Computed values

r2SCAN run on Al₃Mn in Cmcm finished: site magnetic moment (max.) = 2.49 μ_B, magnetic polarization J = 0.00 T, magnitude of the spin polarisation P at the Fermi energy = 0.00 %, ferromagnetic stabilization energy relative to the lowest competing magnetic order = -101 meV per magnetic atom